CH3CH2O on Rh(111) with 9.9 preadsorbed F atoms per nm², supercell area of 1.01 nm² by RPBE//rev-vdW-DF2 (remark: the same calculation in rev-vdW-DF2 missed its lab check on clean surfaces) → ΔEf (vs. CH4(g), H2O(g), H2(g)) 2.45 eV, change in adsorption energy relative to the clean surface (positive = weaker binding) 0.12 eV